DFT results

With r2SCAN+rVV10, we obtain for W(NtBu)2(NMe2)2 adsorbed on bare Cu2O(111) (coverage 0.81 per nm², intact) a shortest bond from adsorbate W to surface O of 2.12 Å, a shortest bond from adsorbate N to surface Cu of 1.93 Å, a largest Δr(W–N) upon adsorption of 0.253 Å, a largest Δr(C–N) upon adsorption of 0.033 Å and a largest Δr(C–H) upon adsorption of 0.012 Å.